Compound	Symmetry	System	observed	Theory	Remark	Result
InTe	R3m	biaxially strained by -4.5% in the (0001) plane	unstrained InTe (I4/mcm): hole mobility = 150 cm²/(V s)	PBEsol on HSE06 bands with spin–orbit coupling	-	orientation-averaged electron mobility at 300 K 230.7 cm² V⁻¹ s⁻¹; 300 K electron mobility averaged within the strain plane 196.5 cm² V⁻¹ s⁻¹; electron drift mobility at 300 K, perpendicular to the strain plane 299.0 cm² V⁻¹ s⁻¹; hole mobility μ_h at 300 K (averaged over directions) 146.0 cm² V⁻¹ s⁻¹; in-plane averaged hole mobility μ_h (strained plane, T = 300 K) 56.41 cm² V⁻¹ s⁻¹; hole mobility perpendicular to the strained plane at 300 K 325.2 cm² V⁻¹ s⁻¹
Pb5S2Se2Te	R3m	-	-	HISS	-	calculated minimum vertical band gap 0.955 eV
Y2Cl2I3Br	P1	-	-	rVV10	-	volume per atom 38 Å³ per atom
HgAgPO4	Pc	-	-	DFT (LDA)	doubtful	m_h* (harmonic average over directions) 3.174 mₑ
TaHf2Se3Te3	P3m1	-	-	DFT (LDA)	-	density of electronic states g(E) within roughly 0.2 eV on either side of the Fermi level 0.430 states/eV per atom
PtNiMoTa	Pmmm	-	-	DFT-r2SCAN	-	lowest optical phonon frequency at Γ (imaginary shown as negative) 121.8 1/cm
Al5P2As2Sb	R3m	at a pressure of 6 GPa	-	DFT-PBEsol	-	volume per atom 21 Å³ per atom
AuRb2Cl	R3m	-	-	PET-OMat-S (machine-learned potential)	-	elastic tensor component C44 6.27 GPa; Poisson's ratio ν_H in the Hill approximation 0.308; polycrystalline longitudinal sound velocity 2.066 km/s; polycrystalline transverse sound velocity 1.088 km/s; Θ_D (elastic) 105.0 K
NiRu3	P-6m2	-	-	PET-OMat-S (machine-learned potential)	without LO-TO splitting	highest phonon wavenumber at q = 0 (without LO–TO splitting) 272 1/cm
CsRbMgSe2	I-4m2	-	-	DFT-r2SCAN	-	volume per atom 38 Å³ per atom
SnHf2GeO8	I-4m2	-	-	DFT-PBEsol	-	mean clamped-ion dielectric constant 4.609; directionally averaged long-wavelength refractive index 2.147; linear birefringence (e-ray index minus o-ray index) 0.172
Be2Li3NaTe3S	Cm	-	-	r²SCAN+rVV10	-	volume per atom 21 Å³ per atom
Sr4Ba3O7	Immm	-2.4% uniaxial deformation along [001]	-	DFT-HSE06	-	calculated minimum vertical band gap 3.863 eV
ZrAgInAl	Pmmm	on the lattice of ZrZnInAl	-	DFT-r2SCAN	-	density of electronic states g(E) within roughly 0.2 eV on either side of the Fermi level 0.350 states/eV per atom; mean Fermi speed 6.215 10⁵ m/s; Drude ħω_p (rms average over x, y and z) 4.786 eV; ⟨ρλ⟩ (orientational average) 16.09 10⁻¹⁶ Ω m²
Pb3Si2C3	Fmm2	-	-	DFT-r2SCAN	without LO-TO splitting	highest phonon wavenumber at q = 0 (without LO–TO splitting) 910 1/cm
Na2PdClBr3	Amm2	-	-	BLYP	doubtful	m_h* (harmonic average over directions) 2.644 mₑ
CdZn4Se4Te	R3m	at 1 GPa	-	DFT-HSE06	-	calculated VBM–CBM gap 0.7 eV
Co4Lu3YC4	I-42m	-	-	MACE-MPA-0 (machine-learned potential)	-	polycrystalline transverse sound velocity 2.505 km/s; Θ_D (elastic) 344.1 K
NiTiSi4	P4/mmm	(100) biaxial strain, ε_∥ = +1.6%, ε_⊥ = 0	-	SevenNet-0 (machine-learned potential)	-	energy difference ΔE with respect to the unstrained lattice 7.111 meV atom⁻¹; mean in-plane stress (negative in compression) 4.511 GPa
Mo2RhCu	Pmmm	-	-	DFT-PBEsol	-	crystal density 10.75 g/cm3; mean nearest-neighbour distance 2.612 Å; lattice parameter along the a axis 2.671 Å; cell length b 3.948 Å; lattice parameter c 5.250 Å; mean distance d_avg of the 12 nearest atoms from the Cu site 2.692 Å
H2InCl5	P1	-	-	rVV10	-	volume per atom 23 Å³ per atom
Li2S	Pnma	biaxially strained by -0.5% in the (100) plane	unstrained Li2S (Fm-3m): density = 1.66 g/cm³ (given as specific gravity)	DFT-r2SCAN	-	lattice parameter along the a axis 6.302 Å; cell length b 3.783 Å; crystal density 1.781 g/cm3; minimum distance from S to its nearest neighbors 2.391 Å; maximum first-shell S–neighbour separation r_max 2.854 Å; ε_zz (z normal to the (100) plane) 0.172 %
Ni5MnPtFe	P4/mmm	-	-	DFT-PBEsol	-	calculated VBM–CBM gap 0.0 eV
KZnP	P63/mmc	-	-	DFT-HSE06	-	calculated VBM–CBM gap 1.7 eV